DFT results

With MACE-MPA-0+D3(BJ) (machine-learned potential), we obtain for monoclinic MgZnCd$_2$Se$_4$ (space group No. 7) (superlattice with a 2 + 2 repeat) a Hill shear modulus of 15.06 GPa and a VRH Young's modulus of 41.01 GPa.
Calculations on monoclinic Ta$_2$Zr$_2$Si$_3$Ge (space group No. 6) with MACE-MPA-0 (machine-learned potential) (remark: doubtful: it relaxed to a cell whose proportions differ from the given one's by over 8%) yield a Hill shear modulus of 62.43 GPa, a VRH Young's modulus of 160.4 GPa, an ω$_{max}$(Γ) of the simulation cell of 313.2 cm^-1, a VRH Poisson's ratio of 0.285, a longitudinal wave speed c$_L$ in a polycrystal of 4.971 km/s and a speed of sound (shear waves, polycrystal) of 2.726 km/s.
Calculations on rhombohedral Yb$_2$RbTlS$_2$Se$_2$ (space group No. 160) (superlattice with a 1 + 1 repeat) with MACE-MPA-0 (machine-learned potential) yield a Hill shear modulus of 7.12 GPa, a VRH Young's modulus of 19.81 GPa, a c$_{11}$ of 40.34 GPa, a c$_{12}$ of 29.87 GPa, a c$_{13}$ of 22.48 GPa and a c$_{33}$ of 42.17 GPa.
With EAM (force field), we obtain for trigonal FeCoPd (space group No. 156) a Hill shear modulus of 52.78 GPa, a VRH Young's modulus of 143.1 GPa, a c$_{11}$ of 263.9 GPa, a c$_{12}$ of 130.5 GPa, a c$_{13}$ of 106.0 GPa and a c$_{33}$ of 275.1 GPa.